With PBEsol+D3(BJ), we obtain for Zn₂CdTe₃ (No. 156) (at p = 1.5 GPa) (remark: without LO-TO splitting) a highest zone-center phonon of 207 cm⁻¹.
Calculations on Al₂CN₂O₂ (No. 194) with SevenNet-l3i5 (machine-learned potential) (remark: without LO-TO splitting) yield a highest zone-center phonon of 2390 cm⁻¹.
Calculations on SnIn₂ZnN₄ (No. 82) with r²SCAN (remark: without LO-TO splitting) yield a highest zone-center phonon of 623 cm⁻¹.
With r²SCAN, we obtain for RhMnCaP₂ (No. 119) (uniaxial strain ∥ [100]: -0.5%) (remark: without LO-TO splitting) a highest zone-center phonon of 394 cm⁻¹.
With r²SCAN, we obtain for WMo₃S₁₂ (No. 1) (remark: without LO-TO splitting) a highest zone-center phonon of 565 cm⁻¹.
Calculations on Na2LaBiS4 (P2/m) with r²SCAN+D4 (remark: without LO-TO splitting) yield a highest zone-center phonon of 267 cm⁻¹.
With HSE, we obtain for AlIn₃SbAs₃ (No. 8) (remark: without LO-TO splitting) a highest zone-center phonon of 349 cm⁻¹.
Calculations on ThAg₂Rb₂S₄ (No. 12) with r²SCAN (remark: without LO-TO splitting) yield a highest zone-center phonon of 283 cm⁻¹.
Calculations on Au₂AgPS₄ (No. 121) with GGA-PBEsol (remark: without LO-TO splitting) yield a highest zone-center phonon of 437 cm⁻¹.
Calculations on SnHf₂ (No. 65) (+2% (100) biaxial strain) with PET-OMat-S (machine-learned potential) (remark: without LO-TO splitting) yield a highest zone-center phonon of 163 cm⁻¹.
With HSE12s, we obtain for In₂CuPd₃ (No. 123) (remark: without LO-TO splitting) a highest zone-center phonon of 173 cm⁻¹.
With optB86b-vdW, we obtain for AuPS₂ (No. 6) (remark: without LO-TO splitting) a highest zone-center phonon of 563 cm⁻¹.